Mg2LaZnHg (space group No. 63) / hybrid DFT (HSE06) (remark: doubtful: the cell and its end members may not have kept one structure) / mixing energy relative to Mg2LaZn2 and Mg2LaHg2 in the I4/mmm structure: -3.847 meV/atom